When β-GaS (P63/mmc, No. 194) (+2.4% shear strain between [1-100] and [0001]) is calculated with HSE06+D3 (remark: without LO-TO splitting), the highest zone-center phonon is 369 cm⁻¹. As measured, unstrained GaS (β, P63/mmc) has a highest zone-centre phonon of 360.7 cm⁻¹ (298 K, A1g mode, Raman).
When CuAl2-type NiTa2 (I4/mcm, No. 140) (-3% biaxial strain in the (001) plane) is calculated with PBEsol, the lowest optical phonon at the zone centre (negative if imaginary) is 70.22 cm⁻¹.
When PtRuSc2 (P4/mmm, No. 123) (+2% biaxial strain in the (100) plane) is calculated with LDA (remark: doubtful), the density of states within about 0.2 eV of the Fermi level is 0.244 states/eV per atom and the mean Fermi velocity is 5.111 10⁵ m/s.
When Br4CsCu2Li (I222, No. 23) (+0.5% uniaxial strain along [100]) is calculated with DD-RSH-CAM (remark: doubtful: the differences between the cells may be largely numerical noise or rounding), the theoretical band gap is 5.9 eV.
We ran HSE06 on HRbS (P21/m, No. 11) (-0.75% biaxial strain in the (010) plane) and found that its theoretical smallest direct gap is 4.264 eV.
We ran PET-OMAD-S (machine-learned potential) on SnGe2STe2 (P3m1) (at 4 GPa) and found that its mean lattice thermal conductivity at 300 K is 2.042 W/(m K), its lattice thermal conductivity across the c axis at 300 K is 1.927 W/(m K), its lattice thermal conductivity along the c axis at 300 K is 2.271 W/(m K) and its mean lattice thermal conductivity at 300 K with a single isotope of each element is 2.054 W/(m K).
We ran MACE-MPA-0 (machine-learned potential) on Co4Ga3Hf (Im-3m, No. 229) and found that its transverse speed of sound in a polycrystal is 2.622 km/s and its elastic Debye temperature is 373.3 K.
When FeIr2Mo (I-4m2, No. 119) is calculated with PBEsol, the elastic constant C13 is 239.2 GPa, the elastic constant C33 is 556.3 GPa, the elastic constant C44 is 227.9 GPa, the Poisson's ratio (Hill average) is 0.269, the longitudinal speed of sound in a polycrystal is 5.961 km/s and the transverse speed of sound in a polycrystal is 3.351 km/s.
When InS2Sc (R3m, No. 160) (-2.4% biaxial strain in the (0001) plane) is calculated with PET-OMAD-S (machine-learned potential), the energy relative to the unstrained cell is 7.878 meV/atom and the mean in-plane stress, positive in tension is -2.525 GPa.
When MoNb7 (P4/mmm, No. 123) is calculated with optB88-vdW, the volume is 18 Å³ per atom.
When O2Ti (Pna21, No. 33) is calculated with r2SCAN, the theoretical smallest direct gap is 3.790 eV. Measurements on O2Ti (anatase, I41/amd) find a smallest direct gap of 3.5 eV.
When KBiTi2O6 (P4mm) is calculated with LDA, the volume is 12 Å³ per atom.